Simulation summary

Formula; Symmetry; Case; Method; Remark; EA [eV]; measured
InGaTe2; -; two-dimensional crystal; HSE06 hybrid DFT; doubtful; 3.57; -
γ-GaSe; R3m, #160; two-dimensional crystal, number of layers: 1; PBE+D4; -; 3.82; GaSe (phase not stated): electron affinity 3.35 eV
InGaZnO4 (11-20); R3m, #160; thickness t = 4.9 Å; DFT-LDA; -; 4.96; -
Sn4SeS7; P3m1; sheet, 1 layer; PBE+D3(BJ); doubtful; 5.17; -
CdPbSTe (11-20); R3m, #160; thickness t = 6.3 Å; GGA-PBEsol; -; 3.26; -
BiSbSe2Te; R3m, #160; two-dimensional crystal, 2 layers thick; PBE+D3(BJ); -; 4.73; -
GaBi; -; (110)-cut slab, roughly 9 Å in thickness, outermost Bi sites occupied by As; DFT-LDA; -; 4.72; -
KAgO2 (010); P21/c, #14; thickness t = 3.7 Å; HSE06@PBE; -; 2.31; -
ZrO2 (100); P42/nmc, #137; thickness t = 7.2 Å; GGA-PBE; -; 2.34; ZrO2 (phase not stated): electron affinity 2.07 eV
YAlO3; R-3c; (11-20) surface, 7.9 Å film; GGA-PBEsol; -; 2.51; -
WMoS2Te2; Cm; sheet, 1 layer; DFT-LDA; -; 4.08; -
Al5P3As2 (11-20); R3m, #160; thickness t = 4.0 Å; HSE03; -; 3.58; -
Ga2Al3Sb5 (010); Cm, #8; thickness t = 6.6 Å; PBE+D3(BJ); -; 4.75; -
Al2InGaTeSe3; Cm, #8; two-dimensional crystal, 4 layers thick; HSE06@PBE; doubtful; 4.31; -
rhombohedral Al4C3; R-3m; (11-20) surface, 6.7 Å film; PBE+D3(BJ); -; 3.31; -
InGa5Te6; Cm; sheet, 2 layers; PBEsol+D3(BJ); -; 3.73; -
BiTeI; P3m1, #156; two-dimensional crystal, number of layers: 1; HSE06@PBE; doubtful; 3.80; -
LiLaTiO4; P4/nmm; (100) surface, 5.6 Å film; r2SCAN meta-GGA; -; 2.48; -
GaAlN2 (11-20); P3m1, #156; thickness t = 9.5 Å; RPBE; -; 3.37; -
rock-salt BaTe (110); -; thickness t = 4.9 Å; GGA-PBE; -; 1.22; BaTe (cubic, Fm-3m): electron affinity 1.43 eV (298 K)
ZnHgSTe (11-20); R3m, #160; thickness t = 4.3 Å; GGA-PBE; -; 3.90; -
PbO; -; two-dimensional crystal; MS2; -; 2.18; -
rock-salt YN (001); -; thickness t = 9.8 Å; GGA-PBE; -; 2.90; -
R8 Si; R-3; (10-11) surface, 10.5 Å film, hydrogen-capped; GGA-PBE; -; 3.91; -
GeO; P4/nmm, #129; two-dimensional crystal, number of layers: 1; DFT-LDA; -; 3.82; -
Ga2AlSbAs2 (100); I-4m2, #119; thickness t = 4.1 Å; optB88-vdW; -; 3.96; -
4H-SiC (10-10); -; 5.3 Å film with H-terminated surfaces; DFT-LDA; -; 1.88; -
InGa3Te2SeS; -; two-dimensional crystal; r2SCAN meta-GGA; doubtful; 3.97; -
Ga2TeSe; Cm, #8; two-dimensional crystal, 4 layers thick; DFT-LDA; doubtful; 4.94; -
Hg2SSe (11-20); P3m1, #156; thickness t = 8.7 Å; DFT-LDA; -; 5.09; -
CdZn2S2Se (11-20); P3m1, #156; thickness t = 3.9 Å; PBE+D3(BJ); -; 3.57; -
SnPtS4; P2/m; sheet, 4 layers; PBE+D3(BJ); -; 4.90; -